Computed values

PET-MAD-S 1.6 (machine-learned potential) run on TaW2S3Se3 in Cm (remark: doubtful: it includes the strain energy of another functional's geometry) finished: formation energy from the elements = -0.9 eV per atom
MACE-MPA-0+D3(BJ) (machine-learned potential) run on NaAlP2Se6 in C2, ultrathin sheet, 1L finished: formation energy from the elements = -0.5 eV per atom
PET-OMat-S (machine-learned potential) run on Cu2Hg4Al2Te3Se5 in Pm finished: formation energy from the elements = -0.3 eV per atom
r²SCAN run on Na4PtO4 in I4/m finished: formation energy from the elements = -1.3 eV per atom
GGA-PBEsol run on Mg2Sc2Ir4B in I4/mmm finished: formation energy from the elements = -0.6 eV per atom
r²SCAN run on Cs2AgCoI2Cl4 in C2/m finished: formation energy from the elements = -1.3 eV per atom
r²SCAN run on PtPdV6SiGe3 in Pm finished: formation energy from the elements = -0.3 eV per atom
r²SCAN run on Sc2Cr2CSi2 in C2/m finished: formation energy from the elements = -0.6 eV per atom
GGA-PBEsol run on Ga2Al3BSb4As2 in Cm finished: formation energy from the elements = 0.0 eV per atom
PET-OMat-S+D3(BJ) (machine-learned potential) run on indium sulfide in Cc finished: formation energy from the elements = -0.6 eV per atom; vs experimental value: In2S3 (I41/amd): formation enthalpy -355.6 kJ/mol (298 K)
HSE run on Nb2MnFe2Al in Cmcm (remark: doubtful) finished: formation energy from the elements = 0.0 eV per atom
MACE-MPA-0 (machine-learned potential) run on V3W3Mo in P-1 finished: formation energy from the elements = -0.1 eV per atom
vdW-DF-cx run on MnCuGa in P-62m (remark: doubtful: it includes the strain energy of another functional's geometry) finished: formation energy from the elements = 0.0 eV per atom
SevenNet-l3i5 (machine-learned potential) run on Ru3Rh3Co2 in R-3m finished: formation energy from the elements = 0.1 eV per atom
MS1 run on BiSb7S12 in Pm (remark: doubtful: it includes the strain energy of another functional's geometry) finished: formation energy from the elements = -0.2 eV per atom
DFT-LDA run on Sc6Zr2O in C2/m (remark: doubtful: it includes the strain energy of another functional's geometry) finished: formation energy from the elements = -0.7 eV per atom